When interstitial Ru in HfSiO4 (I41/amd) is calculated with r²SCAN (remark: the spin is unsure; a lower state may be missing), the unpaired-spin count for q = +4 is 2, the unpaired-spin count for q = +3 is 1, the unpaired-spin count for q = +2 is 0.0, the unpaired-spin count for q = +1 is 1, the unpaired-spin count for q = 0 is 0.0 and the unpaired-spin count for q = -2 is 0.0.

When N_i in zincblende GaSb is calculated with r²SCAN+rVV10 (remark: a lower state may be missing), the unpaired-spin count for q = 0 is 1 and the unpaired-spin count for q = -1 is 0.0.

We ran r²SCAN on interstitial Mg in cubic Y2O3 (Ia-3) (remark: the spin is unsure; a lower state may be missing) and found that its unpaired-spin count for q = +2 is 0.0, its unpaired-spin count for q = +1 is 1 and its unpaired-spin count for q = 0 is 2.

When Sr_Zr in ZrO2 (Pca2_1, no. 29) is calculated with r²SCAN, the unpaired-spin count for q = 0 is 0.0, the unpaired-spin count for q = -1 is 1 and the unpaired-spin count for q = -2 is 0.0.

When Hf_B in Al7BN8 (Cm, no. 8) (chemically ordered alloy) is calculated with r²SCAN, the unpaired-spin count for q = +1 is 0.0 and the unpaired-spin count for q = 0 is 1.

We ran r²SCAN+rVV10 on Sn_W in 2H-WSe2 (remark: the spin is unsure) and found that its unpaired-spin count for q = +1 is 1, its unpaired-spin count for q = -1 is 1, its unpaired-spin count for q = -2 is 0.0, its Sn local moment for q = +1 (PAW sphere) is 0.01 Bohr magnetons and its Sn local moment for q = -1 (PAW sphere) is 0.01 Bohr magnetons.

When C_i in sapphire (Al2O3) is calculated with r²SCAN (remark: the spin is unsure; a lower state may be missing), the unpaired-spin count for q = +4 is 0.0, the unpaired-spin count for q = +2 is 0.0, the unpaired-spin count for q = 0 is 0.0, the unpaired-spin count for q = -1 is 1, the unpaired-spin count for q = -2 is 0.0 and the C local moment for q = -1 (PAW sphere) is 0.28 Bohr magnetons.

We ran r²SCAN on Ni_Zn in zincblende ZnSe (F-43m, no. 216) and found that its unpaired-spin count for q = +1 is 3, its unpaired-spin count for q = 0 is 2, its unpaired-spin count for q = -1 is 1, its Ni local moment for q = +1 (PAW sphere) is 1.48 Bohr magnetons, its Ni local moment for q = 0 (PAW sphere) is 1.43 Bohr magnetons and its Ni local moment for q = -1 (PAW sphere) is 0.89 Bohr magnetons.

We ran r²SCAN+rVV10 on Al_i in wurtzite CdS (P6_3mc, no. 186) (remark: the spin is unsure; a lower state may be missing; the guest may have taken a host atom's site) and found that its unpaired-spin count for q = +3 is 0.0, its unpaired-spin count for q = +2 is 1, its unpaired-spin count for q = +1 is 0.0 and its Al local moment for q = +2 (PAW sphere) is 0.00 Bohr magnetons.

We ran r²SCAN on Ti_i in c-Si (remark: the spin is unsure; a lower state may be missing) and found that its unpaired-spin count for q = +2 is 2, its unpaired-spin count for q = +1 is 3, its Ti local moment for q = +2 (PAW sphere) is 1.14 Bohr magnetons and its Ti local moment for q = +1 (PAW sphere) is 1.43 Bohr magnetons.

We ran r²SCAN on Mo_i in yttrium aluminum garnet (Y3Al5O12) (remark: the spin is unsure; a lower state may be missing) and found that its unpaired-spin count for q = +6 is 0.0, its unpaired-spin count for q = +5 is 1, its unpaired-spin count for q = +4 is 2, its unpaired-spin count for q = +3 is 3, its unpaired-spin count for q = +2 is 2 and its unpaired-spin count for q = +1 is 1.

When C_Zr in HfZrO4 (P-1, no. 2) (chemically ordered alloy) is calculated with r²SCAN, the unpaired-spin count for q = +4 is 0.0, the unpaired-spin count for q = +3 is 1, the unpaired-spin count for q = +2 is 0.0, the unpaired-spin count for q = +1 is 1, the unpaired-spin count for q = 0 is 0.0 and the unpaired-spin count for q = -1 is 1.

When Li_Al in zincblende AlAs (F-43m, no. 216) is calculated with r²SCAN, the unpaired-spin count for q = -1 is 1 and the unpaired-spin count for q = -2 is 0.0.

We ran r²SCAN on W on Al's site in ScAl7N8 (Cm) (an ordered alloy, on the 2a site with 4 N neighbours at a mean 1.91 Å) (remark: the spin is unsure) and found that its unpaired-spin count for q = +3 is 0.0, its unpaired-spin count for q = +2 is 1, its unpaired-spin count for q = +1 is 2, its unpaired-spin count for q = -1 is 2, its unpaired-spin count for q = -2 is 3 and its W local moment for q = +2 (PAW sphere) is 0.79 Bohr magnetons.

When Ti_Zn in zincblende ZnTe is calculated with r²SCAN+rVV10 (remark: the spin is unsure), the unpaired-spin count for q = +2 is 0.0, the unpaired-spin count for q = +1 is 1, the unpaired-spin count for q = 0 is 2, the unpaired-spin count for q = -1 is 3, the Ti local moment for q = +1 (PAW sphere) is 0.96 Bohr magnetons and the Ti local moment for q = 0 (PAW sphere) is 1.59 Bohr magnetons.

When Cl_O in B-Ta2O5 (4e site, 2-fold Ta coordination, ⟨d⟩ = 1.91 Å) is calculated with r²SCAN, the unpaired-spin count for q = +1 is 0.0 and the unpaired-spin count for q = 0 is 1.

When vanadium replacing hafnium in monoclinic HfO2 (P2_1/c, no. 14) is calculated with r²SCAN, the unpaired-spin count for q = +1 is 0.0, the unpaired-spin count for q = 0 is 1, the unpaired-spin count for q = -1 is 2, the unpaired-spin count for q = -2 is 3, the V local moment for q = 0 (PAW sphere) is 1.03 Bohr magnetons and the V local moment for q = -1 (PAW sphere) is 1.84 Bohr magnetons.

We ran r²SCAN+rVV10 on Fe_i in 3R-MoS2 (R3m, no. 160) (remark: a lower state may be missing) and found that its unpaired-spin count for q = +2 is 4, its unpaired-spin count for q = +1 is 3, its unpaired-spin count for q = 0 is 2, its unpaired-spin count for q = -1 is 1, its unpaired-spin count for q = -2 is 0.0 and its Fe local moment for q = +2 (PAW sphere) is 3.28 Bohr magnetons.

We ran r²SCAN+rVV10 on Cr on B's site in h-BN (P63/mmc) and found that its unpaired-spin count for q = +1 is 2, its unpaired-spin count for q = 0 is 3, its Cr local moment for q = +1 (PAW sphere) is 1.80 Bohr magnetons and its Cr local moment for q = 0 (PAW sphere) is 2.57 Bohr magnetons.

We ran r²SCAN on interstitial Mo in wurtzite InN (P63mc) (remark: the spin is unsure; a lower state may be missing; the guest may have taken a host atom's site) and found that its unpaired-spin count for q = +6 is 0.0.

We ran r²SCAN on Cr_i in α-AlF3 (R-3c, no. 167) (remark: a lower state may be missing; the guest may have taken a host atom's site) and found that its unpaired-spin count for q = +3 is 3, its unpaired-spin count for q = -1 is 5, its unpaired-spin count for q = -2 is 4, its Cr local moment for q = +3 (PAW sphere) is 2.66 Bohr magnetons, its Cr local moment for q = -1 (PAW sphere) is 3.83 Bohr magnetons and its Cr local moment for q = -2 (PAW sphere) is 3.39 Bohr magnetons.

When Cd_Cu in cuprite (Cu2O) is calculated with r²SCAN, the unpaired-spin count for q = +1 is 0.0, the unpaired-spin count for q = 0 is 1, the unpaired-spin count for q = -1 is 0.0 and the Cd local moment for q = 0 (PAW sphere) is 0.12 Bohr magnetons.

When Y_Ta in Ta3N5 (Cmcm, no. 63) (4c site, 6-fold coordinated by nitrogen, average site–N distance 2.08 Å) is calculated with r²SCAN (remark: a lower state may be missing), the unpaired-spin count for q = 0 is 0.0 and the unpaired-spin count for q = -2 is 0.0.

We ran r²SCAN on Ni_C in 3C-SiC and found that its unpaired-spin count for q = +2 is 0.0, its unpaired-spin count for q = +1 is 1 and its unpaired-spin count for q = 0 is 0.0.